## MgCoIn in P4_2/mmc
r²SCAN results
largest local moment: 1.41 μB
magnetic polarization J: 0.00 T
spin polarization ratio at the Fermi energy (absolute value): 0.00 %
FM stabilisation energy against the most favourable competing order: -90 meV per magnetic atom